DFT results

| crystal | symmetry | functional | remark | formation enthalpy [eV per atom] |
|---|---|---|---|---|
| CaRh2O6 | P-31m | DFT-PBEsol | doubtful | -1.24 |
| C18H10Cl2As2 | P21/c | vdW-DF3-opt2 | doubtful: it includes the strain energy of another functional's geometry | 0.08 |
| ZrTaGeSn | P3m1, trigonal | DFT (r2SCAN) | - | -0.28 |
| C10H2F2O2S2 | C2/c, monoclinic | r2SCAN+D3(BJ) | - | -0.29 |
| K2HfPoO6 | Fm-3m, cubic | SCAN | - | -2.12 |
| RhCo2Pt2 | C2/m, monoclinic | DFT (r2SCAN) | - | -0.08 |
| Ni2AuCuIn2 | P-6m2, hexagonal | TM | doubtful: it includes the strain energy of another functional's geometry | 0.04 |
| Cu2SnSiH12 | P-1 | SevenNet-0 (machine-learned potential) | - | 0.15 |
| Hf2Co | I4/mcm, tetragonal | DFT (r2SCAN) | - | -0.21 |
| Mn5Mo2 | I4/mmm | DFT-PBEsol | doubtful | 0.13 |
| C7H3F2Bi | P21/m, monoclinic | r2SCAN+rVV10+SOC | - | -0.10 |
| Sn2Zn5Se2Te5 | R3m, rhombohedral | DFT-PBEsol | - | -0.30 |